Calculations on Al₅GaIn₂N₈ [No. 156] ((0001)-plane biaxial strain: +1.6%, cell clamped out of plane) with PBE yield a me* of 0.21 m₀.
Calculations on ordered Zr₀.₅Ti₀.₅C [No. 123] with PBEsol yield a formation energy of -0.83 eV atom⁻¹.
With PBE, we obtain for ZrNb3C4 [R-3m] a density of states within about 0.2 eV of the Fermi energy of 0.335 states/eV per atom.
With rev-vdW-DF2, we obtain for Sn2BiSb3Te8 [Cm] (+0.75% biaxial strain in the (100) plane) (remark: doubtful: the gap is so narrow that the bands may be crossed or inverted) a calculated bandgap energy of 0.11 eV.
Calculations on C15 Co₂Ti with r2SCAN yield a density of states at the Fermi level of 1.411 states/eV per atom.
With PBE+SOC, we obtain for Pd₂Ba₂LiNaH₆ [No. 164] a volume per atom of 15.6 A^3/atom.
With LDA, we obtain for a free-standing 2D crystal of InS (uniaxial strain of -0.75% in the sheet plane, transverse to the shortest primitive vector) an ionisation energy of 6.62 eV.
Calculations on Cd2ZnSeTe2 [Imm2] (+2% biaxial strain in the (100) plane) with PBE (remark: doubtful: the gap is so narrow that the bands may be inverted) yield a directionally averaged hole effective mass (harmonic mean) of 0.092 m₀.
Calculations on Bi₄AgCo [No. 14] with SevenNet-l3i5 (machine-learned potential) (remark: without LO-TO splitting) yield a maximum zone-center phonon frequency (no LO-TO splitting) of 203 cm⁻¹.
With PET-OMAD-S (machine-learned potential), we obtain for ordered Sc₀.₈Al₀.₂N [No. 12] (under biaxial strain of +1.5% in the (010) plane) a volume per atom of 10.9 A^3/atom.
With PBE, we obtain for Ba2CaTi3O9 [Amm2] a volume per atom of 12.9 A^3/atom.
Calculations on CsCl-type ZnY with PBE (remark: without LO-TO splitting) yield a maximum zone-center phonon frequency (no LO-TO splitting) of 140 cm⁻¹.
With PBE, we obtain for ordered Ge₀.₂₅Si₀.₇₅ [No. 44] (under biaxial strain of +1.5% in the (010) plane) a wavenumber of the lowest-lying optical phonon at the Brillouin zone centre (negative if imaginary) of 80.16 cm⁻¹.
Calculations on PtCs₂Ge₂ [No. 164] with PBE (remark: doubtful: the gap is so narrow that the bands may be inverted) yield a me* of 0.19 m₀.
Calculations on GaScLa₂O₆ [No. 187] with SevenNet-0 (machine-learned potential) (remark: without LO-TO splitting) yield a maximum zone-center phonon frequency (no LO-TO splitting) of 699 cm⁻¹.
Calculations on GeF₂ [No. 225] with LDA (remark: doubtful: it includes the strain energy of another functional's geometry) yield a total-energy difference E − E_Pnma of 117.0 meV per atom.